Computed values

Formula & Symmetry & System & Method & Remark & Result \\
\hline
Mg4Y3Cu2 & C2/m & (100) surface, 7.7 Å film & MS1 & - & work function 3.48 eV \\
Ca5LaN4(100) slab & No. 12 & 7.6 Å film & r2SCAN meta-GGA & - & surface energy 0.64 J/m2 \\
In2SeS & Pmn21 & (110) surface, 3.8 Å film & r2SCAN+D4 & - & calculated band gap 1.51 eV \\
stannite-type Cu2HgGeS4 & - & Re at the Cu position, 1 in 8 & r2SCAN meta-GGA & - & lattice constant a 5.550 Å; lattice constant c 10.53 Å; mean distance from the doped site to its 4 nearest neighbours 2.266 Å; change in volume per atom 1.871 % \\
TaPtTe5 & No. 11 & neutral missing Te atom (2-fold site), 28-atom cell, from the pure elements & HSE06+D3(BJ) & doubtful: it includes the strain energy of another functional's geometry & defect formation energy 2.48 eV \\
NbRu2Al & Fm-3m & Ge substituting for Al, 1 in 8 & DFT (PBEsol) & - & substitution energy 0.84 eV \\
La5Ni2Sb & No. 69 & Si at the Sb position, 1 in 4 & r2SCAN meta-GGA & - & density of states within about 0.4 eV of the Fermi level 1.062 states/eV per atom \\
K2TlBr3 & No. 71 & - & r2SCAN meta-GGA & - & volume 36.5 Å³/atom \\